Q: What does LDA give for the (101) surface of MgIn2Se4 (I-42m) (20.7 Å film)?
A: The ionization potential is 6.10 eV.

Q: What does HSE06 give for the (100) surface of stannite Cu2HgGeS4 (I-42m) (5.5 Å film)?
A: The ionization potential is 6.32 eV.

Q: What does r2SCAN+rVV10 give for the (112̄0) rhombohedral AlP₃ surface (#166) (film thickness 10.6 Å)?
A: The ionization potential is 5.19 eV.

Task: estimate the WC result for the (010) monoclinic Y₂ScAlO₆ surface (#14) (film thickness 11.1 Å).
Answer: ionization potential 5.97 eV

Task: estimate the r²SCAN result for the (010) orthorhombic CdHg₃ZnSe₅ surface (#44) (film thickness 8.5 Å).
Answer: ionization potential 5.62 eV

Task: estimate the PBEsol result for the (11-20) surface of InBiSe2 (R3m) (4.2 Å film).
Answer: ionization potential 4.79 eV

Task: estimate the MS2 result for a two-dimensional (2D) nanosheet of aluminium oxychloride (AlOCl).
Answer: ionization potential 8.40 eV

Q: What does TASK give for the (112̄0) hexagonal Li₂Ba₂SbBi surface (#187) (film thickness 12.3 Å)?
A: The ionization potential is 3.14 eV.